| Formula | System | Method | Remark | Initial-state O 1s binding-energy shift (relative to its element's mean in the defect-free film) [eV] | Initial-state O 1s binding-energy shift (relative to the same atom without the defect) [eV] |
|---|---|---|---|---|---|
| non-crystalline In-Zn oxide of metal composition In:Zn = 2:1 | O atom (bonded to 4 In; 2.75 Å from the defect) at an O vacancy holding one H (charge +1; as H on metal; the missing O was bonded to 4 In; nearest metals In at 1.9 Å, In at 2.1 Å, In at 2.4 Å, In at 2.6 Å and In at 3.3 Å) | r²SCAN | not checked against measurements; a learned potential made the glass; without the cell's charged background, about 0.2 eV higher per unit of positive charge; with the core hole its sign may differ | 0.41 | 0.15 |
| a-InGaZnO4 obtained at a quenching rate of 3 K ps⁻¹ | O atom (bonded to 2 In, 1 Ga and 1 Zn; 2.73 Å from the defect) at an O vacancy holding two H (charge +2; as one H on metal and a hydroxyl; the missing O was bonded to 2 In and 2 Zn; nearest metals In at 2.1 Å, In at 2.1 Å, Zn at 2.2 Å, Zn at 2.5 Å and Ga at 3.4 Å) | r²SCAN | not checked against measurements; a learned potential made the glass; without the cell's charged background, about 0.2 eV higher per unit of positive charge; with the core hole its sign may differ | 0.38 | 0.22 |
| non-crystalline Ga-Zn oxide of metal composition Ga:Zn = 1:1 | O atom (bonded to 1 Ga and 3 Zn; 2.97 Å from the defect) at an O vacancy holding two H (charge +2; as one H on metal and a hydroxyl; the missing O was bonded to 2 Ga and 1 Zn; nearest metals Ga at 1.8 Å, Zn at 2.2 Å, Ga at 2.9 Å, Zn at 3.1 Å and Ga at 3.2 Å) | r²SCAN | not checked against measurements; a learned potential made the glass; without the cell's charged background, about 0.2 eV higher per unit of positive charge; with the core hole its sign may differ | -0.03 | 0.56 |
| non-crystalline Ga-Zn oxide of metal composition Ga:Zn = 2:1 | O atom (neighbours Ga at 1.87 Å (which has 4 O), Ga at 1.89 Å (4 O), Ga at 2.04 Å (5 O); 3.32 Å from the defect) at an O vacancy with one H 2.5 Å away (charge -1; as H on metal; the missing O was bonded to 2 Ga and 2 Zn; the metals nearest to the vacant site are Zn at 1.6 Å, Ga at 2.1 Å, Ga at 2.2 Å, Zn at 2.4 Å and Ga at 3.6 Å) | r²SCAN | not checked against measurements; a learned potential made the glass; metals trap two of the electrons; without the cell's charged background, about 0.2 eV higher per unit of positive charge; with the core hole its sign may differ | 0.14 | -0.94 |
| non-crystalline In–Ga–Zn oxide with [In]:[Ga]:[Zn] = 1:4:1 | O atom (bonded to 1 In and 3 Ga; 2.93 Å from the defect) at an O vacancy holding one H (charge +1; as H on metal; the missing O was bonded to 1 In and 2 Ga; nearest metals Ga at 2.1 Å, In at 2.5 Å, Ga at 2.6 Å, Ga at 3.2 Å and Ga at 3.4 Å) | r²SCAN | not checked against measurements; a learned potential made the glass; without the cell's charged background, about 0.2 eV higher per unit of positive charge; with the core hole its sign may differ | 0.02 | 0.04 |
| amorphous In-Ga-Zn oxide (In:Ga:Zn = 3:2:1) | O atom (bonded to 1 In, 1 Ga and 1 Zn; 2.95 Å from the defect) at an O vacancy holding one H (charge +1; as H on metal; the missing O was bonded to 2 In and 2 Ga; nearest metals Ga at 1.8 Å, Ga at 2.1 Å, In at 2.5 Å, In at 2.6 Å and In at 3.6 Å) | r²SCAN | not checked against measurements; a learned potential made the glass; without the cell's charged background, about 0.2 eV higher per unit of positive charge; with the core hole its sign may differ | 0.03 | 0.24 |
| non-crystalline In–Ga–Zn oxide with [In]:[Ga]:[Zn] = 2:1:3 | O atom (bonded to 3 In; 2.93 Å from the defect) at an O vacancy holding two H (charge 0; as two H on metals; the missing O was bonded to 1 Ga and 3 Zn; nearest metals Zn at 1.9 Å, Zn at 2.0 Å, Zn at 2.5 Å, Ga at 3.2 Å and Zn at 3.3 Å) | r²SCAN | not checked against measurements; a learned potential made the glass; with the core hole its sign may differ | -0.23 | 0.17 |
| non-crystalline In–Ga–Zn oxide with [In]:[Ga]:[Zn] = 1:2:1 | O atom (bonded to 2 Ga and 2 Zn; 2.77 Å from the defect) at an O vacancy (charge 0; the missing O was bonded to 2 Ga and 1 Zn; nearest metals Ga at 1.6 Å, Ga at 1.9 Å, Zn at 2.6 Å, Ga at 3.0 Å and Ga at 3.1 Å) | r²SCAN | not checked against measurements; a learned potential made the glass; with the core hole its sign may differ | 0.35 | 0.02 |
| non-crystalline In–Ga–Zn oxide with [In]:[Ga]:[Zn] = 2:3:1 | O atom (bonded to 1 In and 2 Ga; 3.98 Å from the defect) at an O vacancy (charge 0; the missing O was bonded to 2 In and 2 Ga; nearest metals Ga at 1.6 Å, In at 2.0 Å, In at 2.2 Å, Ga at 2.2 Å and Zn at 3.5 Å) | r²SCAN | not checked against measurements; a learned potential made the glass; with the core hole its sign may differ | -0.01 | -0.07 |
| non-crystalline In-Ga oxide of metal composition In:Ga = 1:1 | O atom (bonded to 1 In and 3 Ga; to 1 In and 2 Ga without the defect; 2.96 Å from the defect) at interstitial H (charge -1; as H on metal; nearest metals In at 1.8 Å, In at 2.1 Å, Ga at 2.7 Å, In at 3.2 Å and Ga at 3.4 Å) | r²SCAN | not checked against measurements; a learned potential made the glass; usually not the lowest form at this charge; includes a lasting rearrangement of the glass; without the cell's charged background, about 0.2 eV higher per unit of positive charge; with the core hole its sign may differ | 0.19 | 0.63 |
| non-crystalline In-Ga oxide of metal composition In:Ga = 1:5 | O atom (bonded to 1 In and 2 Ga; 2.85 Å from the defect) (the lower in shift of 2 such) at an O vacancy holding two H (charge +2; as one H on metal and a hydroxyl; the missing O was bonded to 3 Ga; nearest metals Ga at 1.9 Å, Ga at 1.9 Å, Ga at 3.1 Å, Ga at 3.8 Å and Ga at 3.9 Å) | r²SCAN | not checked against measurements; a learned potential made the glass; without the cell's charged background, about 0.2 eV higher per unit of positive charge; with the core hole its sign may differ | -0.13 | 0.33 |
| non-crystalline In-Ga oxide of metal composition In:Ga = 2:1 | O atom (bonded to 2 In and 2 Ga; 2.91 Å from the defect) at an O vacancy holding one H (charge -1; as H on metal; the missing O was bonded to 1 In and 2 Ga; nearest metals Ga at 1.7 Å, Ga at 1.9 Å, In at 1.9 Å, In at 3.2 Å and In at 3.3 Å) | r²SCAN | not checked against measurements; a learned potential made the glass; it may ionize in a larger cell; metals trap two of the electrons, and in HSE06 such forms are almost never as stable as charge +1; without the cell's charged background, about 0.2 eV higher per unit of positive charge; with the core hole its sign may differ | 0.05 | -0.09 |